Computed values

We ran BEEF-vdW on rev-vdW-DF2 geometries on an ordered monolayer of the aminosilane C10H17NSi (O-H* + R-SiMe2(NMe2) → O-SiMe2R* + HNMe2, R = phenyl) on hydroxylated wurtzite ZnO(0001), with 5.6 bridging OH per nm² (molecular coverage 2.77 nm⁻², 2 per periodic cell) (remark: not checked against measurements; the polar slab has an unscreened field; includes a rearrangement of the surface) and found that its reaction energy per molecule relative to the uncoated surface and gas-phase molecules (negative = favorable) is -0.85 eV.

We ran BEEF-vdW on rev-vdW-DF2 geometries on an ordered monolayer of the thiol C10H5F17S (R-SH → RS* + ½ H2, R = 1H,1H,2H,2H-perfluorodecyl) on unmodified iridium (111) (molecular coverage 2.24 nm⁻², 1 per periodic cell) (remark: not checked against measurements; a thicker slab probably binds a little more strongly) and found that its reaction energy per molecule relative to the uncoated surface and gas-phase molecules (negative = favorable) is -2.11 eV.

When an ordered monolayer of the sulfonic acid C4H10O3S (R-SO3H → RSO3* + H*, R = butyl, H* on a surface anion) on bare monoclinic ZrO2(-111) (4.51 molecules per nm², 2 per cell) is calculated with optB88-vdW on rev-vdW-DF2 geometries (remark: not checked against measurements), the reaction energy per molecule relative to the uncoated surface and gas-phase molecules (negative = favorable) is -2.74 eV.

We ran optB88-vdW on rev-vdW-DF2 geometries on an ordered monolayer of the carboxylic acid C7HF5O2 (R-COOH → RCOO* + H*, R = pentafluorophenyl, H* on a surface anion) on pristine (101) face of TiO2 in the anatase structure (molecular coverage 3.45 nm⁻², 2 per periodic cell) (remark: not checked against measurements) and found that its reaction energy per molecule relative to the uncoated surface and gas-phase molecules (negative = favorable) is -2.03 eV.

We ran rev-vdW-DF2 on an ordered monolayer of the amine C10H6F17N (R-NH2 → RNH2*, R = 1H,1H,2H,2H-perfluorodecyl) on clean α-Al2O3(1-102) surface (molecular coverage 2.74 nm⁻², 2 per periodic cell) (remark: not checked against measurements) and found that its reaction energy per molecule relative to the uncoated surface and gas-phase molecules (negative = favorable) is -2.42 eV and its reaction energy per unit area relative to the uncoated surface and gas-phase molecules (negative = favorable) is -6.6 eV/nm².

We ran optB88-vdW on rev-vdW-DF2 geometries on an ordered monolayer of the sulfonic acid C12H26O3S (R-SO3H → RSO3* + H*, R = dodecyl, H* on a surface anion) on clean MgO(100) (molecular coverage 4.55 nm⁻², 2 per periodic cell) (remark: not checked against measurements) and found that its reaction energy per molecule relative to the uncoated surface and gas-phase molecules (negative = favorable) is -3.49 eV.

When an ordered monolayer of the phosphonic acid C10H6F17O3P (R-PO(OH)2 → RPO3* + H2, R = 1H,1H,2H,2H-perfluorodecyl) on bare Rh(111) (2.3 molecules per nm², 1 per cell) is calculated with BEEF-vdW on rev-vdW-DF2 geometries (remark: not checked against measurements), the reaction energy per molecule relative to the uncoated surface and gas-phase molecules (negative = favorable) is -1.14 eV and the bare-substrate work function is 5.36 eV.

We ran rev-vdW-DF2 on an ordered monolayer of the thiol C18H38S (R-SH → RS* + ½ H2, R = octadecyl) on clean ZrN(100) (molecular coverage 4.77 nm⁻², 1 per periodic cell) (remark: not checked against measurements) and found that its reaction energy per molecule relative to the uncoated surface and gas-phase molecules (negative = favorable) is -3.28 eV, its reaction energy per unit area relative to the uncoated surface and gas-phase molecules (negative = favorable) is -15.6 eV/nm² and its bare-substrate work function is 2.73 eV.

We ran optB88-vdW on rev-vdW-DF2 geometries on an ordered monolayer of the amine C4H11N (R-NH2 → RNH2*, R = butyl) on unmodified silver (111) (molecular coverage 4.63 nm⁻², 1 per periodic cell) (remark: not checked against measurements) and found that its reaction energy per molecule relative to the uncoated surface and gas-phase molecules (negative = favorable) is -0.86 eV.

When an ordered monolayer of the alkyne C20H38 (R-C≡CH → RCC* + ½ H2, R = octadecyl) on unmodified cobalt (0001) (molecular coverage 4.76 nm⁻², 1 per periodic cell) is calculated with r2SCAN+rVV10 on rev-vdW-DF2 geometries (remark: not checked against measurements), the reaction energy per molecule relative to the uncoated surface and gas-phase molecules (negative = favorable) is -3.40 eV and the bare-substrate work function is 5.12 eV.

When an ordered monolayer of the thiol C6HF5S (R-SH → RS* + H*, R = pentafluorophenyl, H* on a surface anion) on bare monoclinic WO3(001) (3.69 molecules per nm², 2 per cell) is calculated with BEEF-vdW on rev-vdW-DF2 geometries (remark: not checked against measurements; protons moved, so the layer isn't quite the equation's product), the reaction energy per molecule relative to the uncoated surface and gas-phase molecules (negative = favorable) is -0.63 eV.

When an ordered monolayer of the carboxylic acid C13H26O2 (R-COOH → RCOO* + H*, R = dodecyl, H* on a surface anion) on unpassivated (010) face of β-Ga2O3 (molecular coverage 2.91 nm⁻², 2 per periodic cell) is calculated with rev-vdW-DF2 (remark: not checked against measurements; the uncoated surface has a lower, rebuilt form), the reaction energy per molecule relative to the uncoated surface and gas-phase molecules (negative = favorable) is -3.41 eV and the reaction energy per unit area relative to the uncoated surface and gas-phase molecules (negative = favorable) is -9.9 eV/nm².